{"compound": "gaseous ZnMe2(py)", "system": "name: dimethyl(pyridine)zinc", "method": "r2SCAN-D4//ωB97X-D3(BJ)", "remark": "not checked against measurements", "vertical ionization energy [eV]": 8.09, "adiabatic ionization potential [eV]": 7.13, "adiabatic electron affinity E_ea [eV]": 0.50, "VDE (anion) [eV]": 0.76}
{"compound": "trimethyl(pyrrolidino)silane adsorbed on bare monoclinic WO3(001)", "system": "coverage 0.92 × 10¹⁴ cm⁻², molecular state", "method": "r2SCAN+rVV10", "remark": "not checked against measurements; the gap nearly closes, so it's sensitive to the cell and method; at best metastable, as a reacted form is lower in r2SCAN+rVV10", "binding energy to the surface (negative if bound) [eV]": -1.24}
{"compound": "H2S adsorbed on chlorinated α-Al2O3(0001), with 5.1 terminal Cl and 5.1 bridging OH per nm²", "system": "coverage 0.73 per nm², intact", "method": "RPBE-D3//r2SCAN+rVV10", "remark": "not checked against measurements", "binding energy to the surface (negative if bound) [eV]": -0.33}
{"compound": "unsupported (110) nanosheet of 10 cation layers taken from cubic rock-salt MgO (Fm-3m)", "system": "(2×2) surface cell of 50 Å², 2 HCl adsorbed per side", "method": "r2SCAN+rVV10", "remark": "not checked against measurements", "in-plane surface stress τ in the direction of the 5.92 Å cell vector (positive in tension) [N/m]": -3.44, "surface stress in the in-plane direction orthogonal to the 5.92 Å edge of the surface cell (positive values tensile) [N/m]": 0.55, "absolute in-plane shear surface stress parallel to the 5.92 Å cell edge [N/m]": 0.00}
{"compound": "amorphous InGaZnO4", "system": "96 O atoms, defect-free, quenched sample 1", "method": "r²SCAN", "remark": "not checked against measurements; a learned potential made the glass", "one-sigma scatter of initial-state 1s BE shifts among O atoms [eV]": 0.37, "lowest initial-state O 1s BE shift relative to the site average [eV]": -0.94, "maximum ΔE_B(O 1s) (initial-state, relative to the atoms' mean) [eV]": 0.90}
{"compound": "the gas-phase reaction SiBr3CH3 → SiBr2CH3 + Br", "method": "PBE0-D3(BJ)", "remark": "not checked against measurements", "reaction enthalpy Δ_rH at T = 298 K [kJ mol⁻¹]": 374.8, "ΔrS at 298 K, 1 bar [J/(mol K)]": 150}
{"compound": "calcium-doped tetragonal Hf0.5Zr0.5O2 (space group P42/nmc) with Ca on 6.25% of its cation sites and compensating vacancies on 3.12% of its O sites", "system": "zero stress, one Hf15Zr15Ca2O62 special quasirandom structure (SQS)", "method": "HSE06 on r2SCAN+rVV10 geometries", "remark": "not checked against measurements; the tetragonal cell is distorted, and is tetragonal only on average", "highest occupied level relative to that of the polar Pca2_1 phase, aligned at the anions [eV]": -0.02, "ΔE_C relative to the polar Pca21 phase (aligned at the anions) [eV]": 0.49}
{"compound": "surface reaction W(CH3)3_ads → W(CH3)2_ads + CH3_ads over W(110)", "method": "RPBE//rev-vdW-DF2", "forward activation barrier from the adsorbed reactant [eV]": 0.22}
{"compound": "the reaction Cu(C2H5)* + H* → Cu* + C2H6* on Cu(111)", "method": "RPBE//rev-vdW-DF2", "remark": "the saddle is only one stage's, and another may be higher; DFT didn't follow the whole path", "activation barrier with respect to the separately adsorbed reactants [eV]": 0.73}
{"compound": "pristine monoclinic ZrO2(-111)", "system": "N atom (in C6H18N3Zr; bonded to 2 C and Zr) of reacted Zr(NMe2)4 (split into C6H18N3Zr (on O and Zr) and C2H6N (on Zr)), 0.75 nm⁻² coverage", "method": "PBEsol ΔSCF on r2SCAN+rVV10 geometries", "remark": "its lab check passed, but had no case like this; other products may be lower", "N 1s binding energy (referenced to the vacuum level of the adsorbate-free surface, calibrated to one measured line) [eV]": 403.02}
{"compound": "amorphous In-Ga-O with In:Ga = 3:1", "system": "In atom (with a share of the trapped electrons; neighbours O at 2.11, 2.13, 2.23, 2.31 and 2.38 Å; nearest metal Ga at 2.78 Å; 1.95 Å from the defect) at an O vacancy (charge 0; the missing O was bonded to 2 In and 1 Ga; nearest metals Ga at 1.6 Å, In at 2.0 Å, In at 2.6 Å, In at 2.9 Å and In at 3.7 Å)", "method": "LAK on r2SCAN geometries", "remark": "such values missed their lab check, which had only other elements; a learned potential made the glass", "¹¹⁵In quadrupole coupling C_Q (eQV_zz/h) [MHz]": 266, "electric field gradient asymmetry parameter": 0.48}
{"compound": "clean AlN(11-20) surface", "system": "reaction Si (adatom) + Al (top layer) → Si (top layer) + Al (adatom) (incorporation of an adatom), surface cell area 1.07 nm²", "method": "rev-vdW-DF2//r2SCAN+rVV10", "remark": "not checked against measurements; includes a rearrangement of the surface", "incorporation energy E_inc, negative for favourable incorporation [eV]": -0.43}
{"compound": "CoSi", "space_group": "P213", "system": "Sb on Si's site", "method": "r2SCAN + defect scattering theory", "remark": "not checked against measurements; only the initial slope, as a whole at.% may add far less; may not be converged with the cell's size", "residual resistivity increase per at.% of defects, dilute limit [μΩ cm per at.%]": 71.8}
{"compound": "amorphous In-Zn oxide (In:Zn = 2:1)", "system": "In atom (bonded to 5 O at 2.08 to 2.26 Å), defect-free, quenched sample 2", "method": "r²SCAN", "remark": "such values missed their lab check, which had only other elements; a learned potential made the glass", "¹¹⁵In quadrupole coupling C_Q (eQV_zz/h) [MHz]": 131, "electric field gradient asymmetry parameter": 0.70}
{"compound": "a-InGaZnO (In:Ga:Zn = 2:1:2)", "system": "Zn atom (with a share of the trapped electrons; neighbours O at 1.95, 2.00 and 2.09 Å; nearest metal Zn at 2.50 Å; 1.59 Å from the defect) at an O vacancy (charge 0; the missing O was bonded to 1 In, 1 Ga and 2 Zn; nearest metals Zn at 1.6 Å, Ga at 1.8 Å, Zn at 1.8 Å, In at 2.9 Å and Zn at 3.4 Å)", "method": "LAK on r2SCAN geometries", "remark": "such values missed their lab check; a learned potential made the glass", "C_Q (e²qQ/h) of ⁶⁷Zn [MHz]": 15.3, "electric field gradient asymmetry parameter": 0.50}
{"compound": "(010) facet of YF3", "system": "reaction Y(TMEDA)* + 3 F* → Y vacancy + YF3(TMEDA)(g) (TMEDA = tetramethylethylenediamine) at a top Y atom (originally bonded to 8 F), surface unit cell of 1.66 nm²", "method": "HSE06-D3(BJ)//r2SCAN+rVV10", "remark": "not checked against measurements", "desorption energy of the volatile etch product [eV]": 5.05}
{"compound": "a-InGaZnO (In:Ga:Zn = 4:1:1)", "system": "O atom (bonded to 1 In and 2 Ga; to 2 In and 2 Ga without the defect; 3.56 Å from the defect) at an O vacancy holding two H (charge 0; as two H on metals; the missing O was bonded to 3 In and 1 Ga; nearest metals In at 2.2 Å, In at 2.2 Å, In at 2.2 Å, Ga at 2.3 Å and In at 3.1 Å)", "method": "r²SCAN", "remark": "not checked against measurements; a learned potential made the glass; with the core hole its sign may differ", "initial-state O 1s core-level shift (CLS) from the mean O binding energy in the defect-free film [eV]": 0.08, "O 1s binding energy shift without final-state effects, relative to the same atom in the absence of the defect [eV]": -0.34}
{"compound": "a-InGaZnO (In:Ga:Zn = 3:1:2)", "system": "O atom (neighbours Ga at 1.82 Å (which has 4 O), Ga at 1.84 Å (4 O), In at 2.27 Å (6 O)), melt-quench model no. 4, without defects, 1 eV smearing, energy calibration from the experimental ZnO peak position", "method": "r2SCAN with a full core hole", "remark": "such values missed their lab check; a learned potential made the glass", "E_onset (O K-edge, σ = 0.25 Mb) [eV]": 532.52, "O K-edge XAS centroid (528–548 eV) [eV]": 538.58, "O K-edge XANES peak energy (peak 1 of 2) [eV]": 534.5, "absorption peak position E_peak at the O K edge (peak 2 of 2) [eV]": 542.5}
{"compound": "the reaction Al(Me-amd)(CH3)2* → Al(Me-amd)(CH3)* + CH3* on Co(0001)", "system": "Me-amd: N,N'-dimethylacetamidinate", "method": "harmonic transition-state theory on r2SCAN+rVV10//rev-vdW-DF2", "remark": "the same calculation in rev-vdW-DF2 missed its lab check on barriers; an earlier saddle may be higher; only an estimate, as no saddle converged", "log10 k_f(200 °C) in s⁻¹": 6.9, "log10 k_f(300 °C) in s⁻¹": 7.8, "log10 k_f(400 °C) in s⁻¹": 8.4, "lg(k_rev/s⁻¹) at 300 °C, site-normalised, unit coverages": 2.2, "log10 of the reactive sticking coefficient at 300 °C": 0.0}
{"compound": "an O vacancy near the interface of amorphous La2O3 on amorphous HfO2", "system": "0.5 Å into the amorphous La2O3 from interface 1, total charge +1, reaction: H in the O vacancy → the vacancy + H on a nearby anion", "method": "r2SCAN + harmonic transition-state theory", "remark": "one path at one site in one model; may include a change elsewhere in the stack; a lower spin state wasn't relaxed; only H's modes are counted, with one too many at the saddle; no tunnelling; not checked against measurements", "forward kinetic isotope effect, k_H/k_D, at 125 °C": 0.9, "forward kinetic isotope effect, k_H/k_D, at 400 °C": 1.0, "reverse H/D kinetic isotope effect at 125 °C": 2.8, "reverse H/D kinetic isotope effect at 400 °C": 1.7}
{"compound": "Ge (Fd-3m) with Pb on 3.12% of the Ge sites (1.4×10²¹ cm⁻³)", "system": "periodic array of neutral dopants, at the undoped r2SCAN lattice, no spin-orbit coupling, conduction band edge taken at L", "method": "HSE06 on r2SCAN geometries", "remark": "not checked against measurements", "host-band free-carrier count per dopant": 0.00, "theoretical gap between occupied and unoccupied bands of the doped supercell at the sampled k-points [eV]": 0.624}
{"compound": "AlN", "space_group": "P63mc, #186", "system": "ordered alloy with C on 1 of 8 Al sites, wurtzite-type, uncharged Al7CN8 cell in space group P3m1, [0001] tensile loading with all other stresses relaxed to zero", "method": "PBEsol", "remark": "not checked against measurements; earlier instabilities weren't tested; the crystal gives way abruptly", "ideal tensile strength (first maximum of the true stress) [GPa]": 27.3, "ε_eng at peak tensile stress [%]": 10}
{"compound": "MoSi2", "space_group": "I4/mmm", "system": "C11b structure, in shear on (001) along [110], other stresses relaxed", "method": "r²SCAN", "strain energy at 1.4% shear strain [meV atom⁻¹]": 1.7, "strain energy at 3.5% shear strain [meV atom⁻¹]": 10.9, "strain energy at 7% shear strain [meV atom⁻¹]": 43.2, "strain energy at 10.5% shear strain [meV atom⁻¹]": 95.7, "strain energy at 14% shear strain [meV atom⁻¹]": 166.0, "strain energy at 17.5% shear strain [meV atom⁻¹]": 251.8}
{"compound": "gas-phase dissociative electron attachment e⁻ + HfCpCl3 → HfCpCl2 + Cl⁻", "method": "r2SCAN-D4//ωB97X-D3(BJ)", "remark": "not checked against measurements", "minimum energy thermochemically required for the reaction at 0 K [eV]": 1.47}